First-principles data

1. 4H-silicon carbide (P6$_3$mc, No. 186), Ta dopant on a Si site, 4H, charge -1, S = 1, quasi-cubic Si site, approx. C_3v symmetry: PBEsol on HSE06 geometries total spin population on the C atoms 0.53 electrons, total spin population on the Si atoms 0.64 electrons, total spin population on the Ta atoms 0.83 electrons
2. amorphous gallium zinc oxide with an atomic Ga:Zn ratio of 1:2, O atom (of a hydroxyl; neighbours Ga at 1.87 Å (which has 4 O), Zn at 2.08 Å (4 O), Zn at 2.20 Å (4 O); H at 0.974 Å; 0.97 Å from the defect) at interstitial H (charge +1; as a hydroxyl; nearest metals Zn at 2.5 Å, Ga at 2.5 Å, Zn at 2.6 Å, Zn at 2.9 Å and Zn at 3.1 Å): r2SCAN with half a core hole (remark: such values missed their lab check; a learned potential made the glass) oxygen K-edge absorption threshold shift ΔE relative to the same atom in the absence of the defect 2.35 eV, centre-of-gravity shift of the O K-edge absorption spectrum with respect to the same atom in the defect-free cell 1.44 eV
3. amorphous SiO$_2$ with a surface OH density of 4.1 nm⁻², band of the Si-O stretch of OH bonded to Si (mixed with the bend of OH bonded to Si; motion of the slab's own bonds; the higher in wavenumber of 2 such; one mode per cell) at the reacting site after the step O-H* + Si(nPr)Cl3 → O-Si(nPr)Cl2* + HCl, 1.5 nm² supercell: rev-vdW-DF2 (remark: not checked against measurements; one small patch, and a learned potential made the glass; the product may have lower forms) per-cell infrared absorption intensity for light polarized normal to the surface 2.4 km/mol
4. ZrO$_2$($\bar{1}$11) (monoclinic, hydroxylated, bridging OH at 4.5 nm⁻²), intact adsorbed Cl2, at a coverage of 0.75/nm²: r2SCAN on r2SCAN+rVV10 geometries (remark: at best metastable, as a reacted form is lower; a bond of the surface opens) vacuum level (VL) shift due to the adsorbate, referenced to the adsorbate-free surface 0.27 eV